NiAl (110) on top of SiC (110) (zinc blende type) was studied in r2SCAN+rVV10 with HSE06 band edges, where its barrier height Φ_Bn equals 0.63 eV.

Bi(0001) on HfO2(−111) (baddeleyite structure) was studied in r2SCAN+rVV10 (remark: this method failed a lab check: a work of adhesion's change between two substrates), where its interfacial work of separation equals 0.37 J/m2, its work of adhesion (limited to the metal's work of cohesion) equals 0.37 J/m2 and its θ_c equals 78 °.

amorphous SiO2/largely crystalline HfO2 with an oxide layer of 50% Ge and 50% Zr was studied in r2SCAN with HSE06's opening (remark: a learned potential made the glass), where its computed slab E_g equals 4.981 eV.

orthorhombic SrBi₂Ta₂O₉ (100) covered by tetragonal BaMoO₄ (001) was studied in r2SCAN+rVV10 with HSE06 band edges, where its valence-band offset (BaMoO₄ minus SrBi₂Ta₂O₉) equals -0.58 eV and its conduction-band offset (BaMoO₄ minus SrBi₂Ta₂O₉) equals 1.21 eV.

SiO₂/Si(001) rough interface with Ga substituted for Si (1.69·10¹⁴ at./cm²) was studied in DFT-HSE06 (remark: an idealized interface; this method failed its lab check), where its E_seg (from bulk Si) equals -0.23 eV.

tetragonal HgI₂ (001) covered by cubic AlAs (110) was studied in r2SCAN+rVV10 with HSE06 band edges, where its valence-band offset (AlAs minus HgI₂) equals 0.68 eV and its conduction-band offset (AlAs minus HgI₂) equals 0.89 eV.

Si (110) covered by CoSi, with interfacial Sn was studied in r2SCAN with HSE06 band edges (remark: this method failed its lab check), where its barrier height Φ_Bn equals 0.58 eV and its barrier height Φ_Bp equals 0.54 eV.

Within r2SCAN+rVV10, a cubic Cu₃Au (100)/cubic ScSb (100) junction is found to have an interfacial work of separation of 2.00 J/m2, a shortest nearest-neighbor distance across the interface of 2.52 Å and a work function difference (Cu₃Au minus ScSb) of 0.26 eV.

Within DFT-r2SCAN, TaS2 on ZnO(000-1) is found to have an interfacial energy γ of -0.68 J/m2.

the 2D heterostructure In2Se3-tet/PtS₂ was studied in r2SCAN+rVV10 with HSE06 band edges (remark: this method failed a lab check: barrier for holes), where its valence-band offset (PtS₂ minus In₂Se₃-tet) equals -1.364 eV.

SiGe (100) covered by Mo₈P₅ was studied in r2SCAN with HSE06 band edges (remark: this method failed its lab check), where its barrier height Φ_Bn equals 0.84 eV and its barrier height Φ_Bp equals 0.20 eV.

Mo (110) on top of rutile-type SnO₂ (110) was studied in r2SCAN+rVV10, where its interface distance d_int equals 1.51 Å.